## rhombohedral La2MgVO6 (R-3)
r²SCAN+U results
E_form: -3.36 eV/atom

## tetragonal BeIn2Te4 (I-4)
optB88-vdW results
E_form: -0.33 eV/atom

## tetragonal YMn2GaGe (I4mm)
r²SCAN results
E_form: -0.56 eV/atom

## tetragonal EuRe4B4 (P42/n)
PBE results
E_form: -0.30 eV/atom

## tetragonal RbIF8 (I4mm)
r²SCAN results
E_form: -1.78 eV/atom

## monoclinic CsPdThCl7 (Pm)
r²SCAN+rVV10 results
E_form: -1.94 eV/atom

## orthorhombic LiMgCl3 (Cmc21)
PBE results
E_form: -1.85 eV/atom

## orthorhombic PdCuSn (Pnma)
r²SCAN results
E_form: -0.19 eV/atom

## orthorhombic MgMnS2 (Pnnm)
r²SCAN+rVV10 results
E_form: -1.36 eV/atom

## rhombohedral TlYSe2 (R-3m)
HSE06 results
E_form: -1.56 eV/atom

## tetragonal NaMnO2 (I41/amd)
r²SCAN+U results
E_form: -1.93 eV/atom

## orthorhombic KNbV2O8 (Pnma)
r²SCAN+rVV10 results
E_form: -2.68 eV/atom

## monoclinic Li3Ni2CoO6 (C2/m)
r²SCAN+U results
E_form: -1.56 eV/atom

## monoclinic InTaS3I (P21/m)
r²SCAN+rVV10 results
E_form: -0.84 eV/atom

## hexagonal FeWN2 (P63/mmc)
r²SCAN results
E_form: -0.33 eV/atom

## Rb2CuFeCl6 (I4/mmm)
r²SCAN+U+rVV10 results
E_form: -1.52 eV/atom

## cubic MgTi3N (Pm-3m)
PBE results
E_form: -0.71 eV/atom

## monoclinic Mg3Hf2Nb2S8 (Cm)
r²SCAN results
E_form: -1.52 eV/atom

## monoclinic LiNi2FeO4 (P2/c)
HSE06 results
E_form: -1.70 eV/atom

## NaRuTeO6 (P2/c)
r²SCAN+rVV10 results
E_form: -1.27 eV/atom

## tetragonal NaCu6Sn2 (P4/mmm)
r²SCAN results
E_form: 0.01 eV/atom

## cubic Cs2TiTeO6 (Fm-3m)
r²SCAN results
E_form: -1.72 eV/atom

## orthorhombic OsOF3 (Aem2)
r²SCAN results
E_form: -1.74 eV/atom

## rhombohedral Ra2BiTaO6 (R-3)
HSE06 results
E_form: -2.50 eV/atom